Computed values

Formula  Space group  System  Method  Remark  Result
Cu$_{2}$FePt$_{9}$  P4/mmm, tetragonal  -  DFT (r2SCAN)  not the ground state  lattice constant a 3.874 Å; lattice constant c 11.59 Å
Mo$_{2}$Te$_{8}$VW  Pmm2, orthorhombic  -  r2SCAN+rVV10  -  lattice constant a 3.549 Å; lattice constant b 14.07 Å; lattice constant c 6.182 Å
AlLa$_{2}$Si  Pmc2$_{1}$, orthorhombic  lead incorporated on the silicon sublattice, 1 in 8  DFT (r2SCAN)  -  lattice constant a 4.196 Å; lattice constant b 6.180 Å; lattice constant c 8.669 Å; mean distance from the doped site to its 2 nearest neighbours 2.831 Å; change in volume per atom 1.836 %
Cd$_{2}$S$_{2}$TeZn  Cm, monoclinic  -  hybrid DFT (HSE06)  -  lattice constant a 13.98 Å; lattice constant b 4.185 Å; lattice constant c 5.937 Å; density 5.064 g/cm³; mean distance to the nearest neighbour 2.481 Å; β of the conventional cell 114.5 °
BiSbSc$_{2}$Te$_{6}$  P1, triclinic  -  r2SCAN+D3(BJ)  -  lattice constant a 4.220 Å; lattice constant b 7.309 Å; lattice constant c 10.52 Å
Pt$_{2}$S$_{8}$Se$_{2}$Sn$_{3}$  P3m1, trigonal  arsenic incorporated on the sulfur sublattice (site 5 of 8), 1 in 24  r2SCAN+D3(BJ)  -  lattice constant a 3.663 Å; lattice constant c 28.02 Å; mean distance from the doped site to its 3 nearest neighbours 2.454 Å; change in volume per atom -0.591 %
GeS$_{2}$  I$\bar{4}$2d, tetragonal  aluminum incorporated on the germanium sublattice, 25% Al  DFT (r2SCAN)  -  lattice constant a 5.497 Å; lattice constant c 9.340 Å; mean distance from the doped site to its 4 nearest neighbours 2.256 Å; change in volume per atom -2.938 %
Ba$_{3}$FeO$_{4}$  R$\bar{3}$c, rhombohedral  gallium incorporated on the iron sublattice, 1 in 4  DFT (r2SCAN)  -  lattice constant a 7.867 Å; lattice constant c 16.87 Å; mean distance from the doped site to its 3 nearest neighbours 1.825 Å; change in volume per atom 0.136 %
F$_{6}$NaRu  R$\bar{3}$, rhombohedral  rhodium incorporated on the ruthenium sublattice, 1 in 4  DFT-PBEsol  -  lattice constant a 5.637 Å; lattice constant c 14.51 Å; mean distance from the doped site to its 6 nearest neighbours 1.873 Å; change in volume per atom -0.504 %
CdCu$_{2}$Se$_{3}$SnTe  Cm, monoclinic  nickel incorporated on the copper sublattice, 25% Ni  DFT (r2SCAN)  -  lattice constant a 8.445 Å; lattice constant b 8.353 Å; lattice constant c 7.200 Å; mean distance from the doped site to its 4 nearest neighbours 2.436 Å; change in volume per atom -0.284 %
Ga$_{2}$SiTe  I$\bar{4}$2d, tetragonal  -  hybrid DFT (HSE06)  -  lattice constant a 5.916 Å; lattice constant c 11.85 Å; density 4.727 g/cm³; mean distance to the nearest neighbour 2.490 Å; mean distance from Te to its 4 nearest neighbours 2.743 Å
chalcopyrite As$_{2}$SnZn  -  silicon incorporated on the zinc sublattice, 1 in 10  DFT (r2SCAN)  -  lattice constant a 5.882 Å; lattice constant c 11.83 Å; mean distance from the doped site to its 4 nearest neighbours 2.405 Å; change in volume per atom 1.243 %
F$_{2}$OSb$_{2}$Sr$_{2}$Ti$_{2}$  I4/mmm, tetragonal  sulfur incorporated on the antimony sublattice, 1 in 8  DFT (r2SCAN)  -  lattice constant a 4.090 Å; lattice constant c 20.80 Å; mean distance from the doped site to its 4 nearest neighbours 2.642 Å; change in volume per atom -1.643 %
Ag$_{6}$SnSr$_{2}$  -  (10$\bar{1}$0)-oriented film, about 10 Å thick (on the ordered crystal's own axes)  DFT-PBEsol  -  lattice constant a 5.954 Å; lattice constant b 6.506 Å; mean distance to the nearest neighbour 2.863 Å; height between the outermost atoms 8.717 Å
AlCaGa$_{3}$  I4mm, tetragonal  germanium incorporated on the aluminum sublattice, 1 in 9  DFT (r2SCAN)  -  lattice constant a 4.353 Å; lattice constant c 10.67 Å; mean distance from the doped site to its 5 nearest neighbours 2.588 Å; change in volume per atom 0.156 %
Br$_{4}$GaNa  Pnma, orthorhombic  sulfur incorporated on the bromine sublattice (site 1 of 3), 1 in 16  hybrid DFT (HSE06)  -  lattice constant a 14.04 Å; lattice constant b 7.649 Å; lattice constant c 7.762 Å; mean distance from the doped site to its nearest neighbour 2.236 Å; change in volume per atom -0.848 %
CrB-type BNb  -  chlorine incorporated on the boron sublattice, 1 in 14  DFT (r2SCAN)  -  lattice constant a 3.309 Å; lattice constant b 8.757 Å; lattice constant c 3.229 Å; mean distance from the doped site to its 2 nearest neighbours 2.367 Å; change in volume per atom 2.440 %
Zr2SbP  P63/mmc  Sc substituting for Zr, 1 in 16  DFT (r2SCAN)  -  lattice constant a 3.842 Å; lattice constant c 13.34 Å; mean distance from the doped site to its 3 nearest neighbours 2.618 Å; change in volume per atom 0.082 %
AlGaN$_{5}$Sc$_{3}$  R3m, rhombohedral  carbon incorporated on the nitrogen sublattice (site 4 of 5), 1 in 20  DFT (r2SCAN)  -  lattice constant a 3.112 Å; lattice constant c 37.49 Å; mean distance from the doped site to its 6 nearest neighbours 2.179 Å; change in volume per atom 0.672 %
B$_{4}$HfTa  P6/mmm, hexagonal  zirconium incorporated on the hafnium sublattice, 1 in 4  DFT (r2SCAN)  -  lattice constant a 3.116 Å; lattice constant c 6.786 Å; mean distance from the doped site to its 12 nearest neighbours 2.509 Å; change in volume per atom 0.485 %
Ge$_{13}$SiSn$_{2}$  P3m1, trigonal  -  DFT (r2SCAN)  -  lattice constant a 4.074 Å; lattice constant c 26.80 Å
B1 GaN  -  beryllium incorporated on the gallium sublattice, 1 in 27  DFT (r2SCAN)  -  lattice constant a 4.215 Å; change in volume per atom -0.101 %
Hf2Ge  I4/mcm  Mg substituting for Ge, 1 in 8  DFT (r2SCAN)  -  lattice constant a 6.634 Å; lattice constant c 5.287 Å; mean distance from the doped site to its 10 nearest neighbours 2.842 Å; change in volume per atom 1.565 %
Ca$_{2}$FeIrO$_{6}$  C2/m, monoclinic  -  DFT (r2SCAN)  not the ground state  lattice constant a 9.373 Å; lattice constant b 5.449 Å; lattice constant c 5.497 Å
F$_{6}$MgMnTl$_{2}$  Fm$\bar{3}$m, cubic  -  DFT (r2SCAN)  -  lattice constant a 8.307 Å
MgPbSe$_{3}$Sn  C2, monoclinic  -  hybrid DFT (HSE06)  -  lattice constant a 7.260 Å; lattice constant b 12.62 Å; lattice constant c 4.119 Å; density 6.272 g/cm³; mean distance to the nearest neighbour 2.832 Å; mean distance from Mg to its 6 nearest neighbours 2.837 Å
C$_{8}$Si$_{5}$Ti$_{3}$  P3m1, trigonal  -  DFT (r2SCAN)  -  lattice constant a 3.169 Å; lattice constant c 20.90 Å
CsCl-type LiPb  -  nickel incorporated on the lithium sublattice, 25% Ni  DFT-PBEsol  -  lattice constant a 3.456 Å; mean distance from the doped site to its 8 nearest neighbours 2.883 Å; change in volume per atom -4.919 %
Rh2CuAl  Fm-3m  Mn substituting for Cu, 1 in 8  DFT (r2SCAN)  -  lattice constant a 5.929 Å; mean distance from the doped site to its 8 nearest neighbours 2.573 Å; change in volume per atom 0.523 %
NaInSb  P1  Sn substituting for Sb (8-fold site), 1 in 12  DFT (r2SCAN)  -  lattice constant a 4.520 Å; lattice constant b 5.952 Å; lattice constant c 7.585 Å; mean distance from the doped site to its 8 nearest neighbours 3.123 Å; change in volume per atom -0.468 %
CsMg$_{2}$RbSb$_{2}$  P4mm, tetragonal  bismuth incorporated on the magnesium sublattice, 1 in 16  DFT (r2SCAN)  -  lattice constant a 4.973 Å; lattice constant c 8.780 Å; mean distance from the doped site to its 4 nearest neighbours 3.130 Å; change in volume per atom 1.569 %
InMgRh$_{2}$  Fm$\bar{3}$m, cubic  -  DFT (r2SCAN)  -  lattice constant a 6.297 Å; density 9.175 g/cm³; mean distance to the nearest neighbour 2.727 Å; shortest distance between two atoms 2.727 Å